Formula & Case & Method & Fraction of the mode's kinetic energy localized on the defect's O atom & Fractional contribution to the kinetic energy of the mode from one oxygen atom located 1.48 Å from the defect oxygen \\
\hline
m-HfO$_{2}$ & complex of Sn incorporated on the Hf sublattice and the O self-interstitial (Sn$_\text{Hf}$–O$_\text{i}$), charge 0, at a 3-fold site of O, C1 symmetry, local vibrational mode: the only one, mainly a stretch of O-O & DFT (r2SCAN) & 0.50 & 0.49 \\